First-principles data

## Ni2Co(PO4)2 in P21/c
r2SCAN+U results
modulus of rigidity: 61 GPa
elastic modulus: 154 GPa

## rhombohedral Sc2Co3Cu in R-3m, No. 166
r2SCAN results
modulus of rigidity: 53 GPa
elastic modulus: 141 GPa

## β'-Mo9O26
r2SCAN+U results
modulus of rigidity: 50 GPa
elastic modulus: 128 GPa

## monoclinic La3Pd4Zn7 in C2/m, No. 12
r2SCAN results
modulus of rigidity: 22 GPa
elastic modulus: 62 GPa